r2SCAN+rVV10 gives the etch step (*N)2(*NH)GaF → the surface without it + GaF(g) (GaF leaving; once the site has reacted with 1 HF) on adsorbate-free GaN(10-10) (cell area 0.99 nm²) (remark: not checked against measurements; it's only for a move to another site) a reaction energy to the adsorbed products, before desorption of 3.59 eV.
ωB97M-V//r2SCAN+rVV10 gives the ligand transfer F* + SiHCl3 → Cl* + SiHFCl2, which hands Cl to a top Zn atom (originally bonded to 4 F and 1 O) on fluorine-passivated wurtzite ZnO(10-10) with 11.9 fluorine atoms per nm² (1.34 nm² supercell) (remark: not checked against measurements; the by-product is still bonded; the surface is metastable, as it has a lower form) an energy change from the separated reactants to the products as adsorbed, desorption not included of -0.31 eV.
rev-vdW-DF2 gives CH<sub>3</sub>CH<sub>2</sub>CH<sub>2</sub>CH<sub>3</sub>* → CH<sub>3</sub>CH<sub>2</sub>CH<sub>2</sub>CH<sub>2</sub>* + H* on Si-terminated HfSi(210) (b < c < a) (remark: not checked against measurements) a ΔE of reaction with adsorbates at infinite separation of 0.51 eV.
r2SCAN+rVV10//rev-vdW-DF2 predicts that the reaction SiHCl* → SiCl* + H* on Co/Si-terminated CoSi(100) precovered with 13.7 Si per nm² (1.17 nm² cell) (remark: not checked against measurements; the surface itself rearranges; the slab's lower magnetic state isn't used) has a ΔE of reaction with adsorbates at infinite separation of -0.69 eV.
r2SCAN+rVV10//rev-vdW-DF2 predicts that the surface reaction SiHCl<sub>3</sub>(ads) → SiHCl<sub>2</sub>(ads) + Cl(ads) on NiSi(111) (Ni/Si termination, Ni precoverage 7.8 nm⁻²) (supercell area of 1.16 nm²) (remark: not checked against measurements; an adsorbed state may be short-lived; it may split as it lands) has a ΔE of reaction with adsorbates at infinite separation of -1.19 eV.
HSE06-D3(BJ)//r2SCAN+rVV10 predicts that the reaction F* + H* → HF(g) (recombinative desorption) at facing atoms of two dimer rows (Ge-F and Ge-H) on otherwise H-saturated Ge(001)(2×1) (2.56 nm² supercell) (remark: not checked against measurements; a state with two lone dangling bonds may have a lower, spin-polarized form) has an E<sub>rxn</sub> to fully separated products of 1.97 eV, a reaction energy to the adsorbed products, before desorption of 1.68 eV and a product desorption energy of 0.28 eV.
rev-vdW-DF2 gives the reaction SiHCl3* → SiHCl2* + Cl* on Si-terminated IrSi(011) (axes b < a < c) precovered with 19.1 Ir per nm² (1.57 nm² cell) (remark: not checked against measurements; the surface itself rearranges; it may split as it lands; an adsorbed state may be short-lived) a ΔE of reaction with adsorbates at infinite separation of -1.55 eV.
RPBE//rev-vdW-DF2 gives the *Ta(CH<sub>3</sub>O)<sub>3</sub>(NH) + *H → *Ta(CH<sub>3</sub>O)<sub>2</sub>(NH) + *CH<sub>3</sub>OH step over N-terminated ε-phase TaN(10-11) (remark: this method puts whole depositions too far uphill) a ΔE of reaction with adsorbates at infinite separation of 0.52 eV.
rev-vdW-DF2//r2SCAN+rVV10 gives the etch step *InF + HF(g) → *InF-F + H (on 1 As) (HF splitting its H-F bond; once the site has reacted with 1 HF) on adsorbate-free In<sub>0.5</sub>Ga<sub>0.5</sub>As(110) (cell area 1.46 nm²) (remark: not checked against measurements; other bonds change too; the alloy is an ordered stand-in; the product isn't quite the equation's) an E(product) − E(separated reactants) of -0.56 eV.
ωB97M-V//r2SCAN+rVV10 gives the reaction SiH3* → SiH2* + H* (decomposition of an adsorbed fragment; the group's H moves to a surface In atom that is two bonds from its site, and its Si atom bonds to a surface As atom that is bonded to its site) at two bonded surface atoms (In-SiH3 and As-H) on otherwise clean (110)-oriented InAs surface (1.57 nm² supercell) (remark: not checked against measurements) a reaction energy, E(products) − E(reactants) of 0.86 eV and a ΔE to the best-site product found of 0.80 eV.
RPBE//rev-vdW-DF2 predicts that the reaction CF2* → CF* + F* on Ir(100) (remark: not checked against measurements) has a ΔE of reaction with adsorbates at infinite separation of -0.55 eV.
RPBE//rev-vdW-DF2 predicts that the dissociation step Al(CH<sub>3</sub>CH(CH<sub>2</sub>)CH<sub>3</sub>)F<sub>2</sub>_ads → Al(CH<sub>3</sub>CH(CH<sub>2</sub>)CH<sub>3</sub>)F_ads + F_ads at the Al-terminated (100) facet of NiAl (remark: this method puts whole depositions too far uphill) has a ΔE of reaction with adsorbates at infinite separation of -0.04 eV.
RPBE//r2SCAN+rVV10 predicts that the reaction SnH3* + H* → SnH2* + H2(g) (elimination from an adsorbed fragment; the group's H leaves with the other site's H) at two bonded surface atoms (Si-SnH3 and Si-H) on otherwise H-passivated Si(110) surface (cell area 1.25 nm²) (remark: not checked against measurements) has a ΔE<sub>r</sub> (to separated products, best site found) of 1.06 eV.
HSE06-D3(BJ)//r2SCAN+rVV10 predicts that the reaction In (adatom) + Si (top layer) → In (top layer) + Si (adatom) (an adatom's exchange into the top layer) on clean Si(001)-(2×1) under +3.0% biaxial strain (2.51 nm² supercell) (remark: not checked against measurements; a bare dimer is flat rather than buckled in some state; its electronic state is in doubt; on this stretched face a flat dimer may be lower) has a reaction energy, E(products) − E(reactants) of 0.81 eV and a ΔE to the best-site product found of 0.56 eV.
r2SCAN+rVV10//rev-vdW-DF2 gives the reaction SiHBr2* → SiHBr* + Br* on Mo/Si-terminated tetragonal MoSi2(110) (remark: not checked against measurements) a ΔE of reaction with adsorbates at infinite separation of -0.25 eV.
rev-vdW-DF2 predicts that the transfer of one phosphorus atom from adsorbed Mo(NH<sub>3</sub>)P(PF<sub>3</sub>)<sub>4</sub> to the Mo/N-terminated β-Mo<sub>2</sub>N(001) surface to leave adsorbed Mo(NH<sub>3</sub>)(PF<sub>3</sub>)<sub>4</sub> (remark: this method puts whole depositions too far uphill) has a ΔE of reaction with adsorbates at infinite separation of -0.12 eV.
rev-vdW-DF2 predicts that AlCl2I(ads) → AlCl2(ads) + I(ads) on Al/Cu-terminated η2-CuAl(001) in the b < c < a axis setting (remark: this method puts whole depositions too far uphill) has a ΔE of reaction with adsorbates at infinite separation of -0.01 eV.
HSE06-D3(BJ)//r2SCAN+rVV10 predicts that the etch step (*CH2)(*O)2SiF + H(g) → (*CH2)(*O)SiF• + *OH (H• breaking the Si-O back bond, from the O side; CH2 in place of one of the site's O neighbours) on α-cristobalite SiO2(101) with 4.9 single silanols per nm² (1.63 nm² cell) (remark: not checked against measurements) has an E(product) − E(separated reactants) of 1.19 eV.
r2SCAN+rVV10//rev-vdW-DF2 gives the surface step Al(hfac)* → Al* + hfac* on Cu(111) (hfac: hexafluoroacetylacetonate) (remark: this method puts whole depositions too far uphill) a ΔE of reaction with adsorbates at infinite separation of 1.99 eV.
optB88-vdW//rev-vdW-DF2 gives the reaction Al(N(CH3)2)Cl2* → AlCl2* + N(CH3)2* on Al/Ru-terminated RuAl(110) (remark: this method puts whole depositions too far uphill) a ΔE of reaction with adsorbates at infinite separation of 0.58 eV.
RPBE//rev-vdW-DF2 gives the step Al(CH<sub>3</sub>)<sub>2</sub>ClF* + ZrF<sub>3</sub>* → Zr(CH<sub>3</sub>)F<sub>3</sub>* + Al(CH<sub>3</sub>)ClF* on ZrAl<sub>3</sub>(110) (D0_23 structure, Al-terminated) (remark: this method puts whole depositions too far uphill) a ΔE of reaction with adsorbates at infinite separation of -0.36 eV.
r2SCAN+rVV10//rev-vdW-DF2 predicts that HCOOH* → HCOO* + H* on Cp-precovered Rh(111) (1.3 Cp/nm²) (supercell area of 1.57 nm²) (remark: not checked against measurements; the slab's lower magnetic state isn't used) has a ΔE of reaction with adsorbates at infinite separation of -0.97 eV.
RPBE//rev-vdW-DF2 predicts that the reaction BH3* + Cl* → BH2* + HCl* on Ru(0001) precovered with 5.9 Cl per nm² (1.02 nm² cell) (remark: not checked against measurements) has a ΔE of reaction with adsorbates at infinite separation of 0.60 eV.
PBE0-D3(BJ) on r2SCAN+rVV10 geometries predicts that the reaction Si-O + HCl → Si-Cl + H-O of one molecule with one Si-O bond in glassy HfSiO<sub>4</sub> (one representative site, d(Si–O) = 1.62 Å, ∠Si–O–Si = 138°, attacked Si bound to 4 O, leaving O to 2 Si) (remark: the same calculation in r2SCAN+rVV10 missed its lab check on reaction energies; a learned potential made the glass; other bonds change too; the search is unsure in glasses with a metal; the attacked bond doesn't fully break) has a ΔE<sub>rxn</sub> (vs. free molecule + empty glass, negative = favourable) of 1.44 eV.